Calculated properties

We ran r2SCAN meta-GGA on ordered Ga0.75Al0.25N (No. 6) and found that its conduction-band effective mass is 0.22 m₀.
We ran HSE06@PBE on ordered Mg0.375Zn0.625S (No. 6) and found that its theoretical direct band gap is 3.544 eV.
When ordered Cd0.5Zn0.5O (No. 160) is calculated with DFT (PBE), the lowest optical-branch frequency at the BZ center (negative for an imaginary mode) is 62.95 1/cm.
We ran DFT (PBE) on Mg8Ni4C (No. 227) and found that its largest single-site spin moment (m_max) is 0.000 μB.
We ran HSE03 on AlNbO4 (No. 30) and found that its theoretical VBM–CBM gap is 4.38 eV.
We ran SevenNet-0 (machine-learned potential) on CePdGa6 (No. 123) ((100) biaxial strain, ε = -3%) and found that its average volume per atom is 18.8 Å^3/atom.
When ZrGeSi2O8 (No. 143) is calculated with DFT (PBEsol), the theoretical VBM–CBM gap is 4.67 eV.
We ran DFT (PBEsol) on CoCu (Cmmm) (at 20 GPa) and found that its magnetic moment per atom is 0.79 Bohr magnetons per atom.